Calculated properties

| crystal | symmetry | system | theory | electron work function [eV] |
|---|---|---|---|---|
| PrPd2As2 | I4/mmm | (105) surface | r2SCAN | 3.58 |
| (103)-oriented Mn₃FeCo₄ surface | P4/mmm | - | r2SCAN | 4.32 |
| (110)-oriented BaPdO₃ surface | Pm-3m | - | r2SCAN | 5.65 |
| CaHg3 | P63/mmc | (10-10) surface | r2SCAN | 3.79 |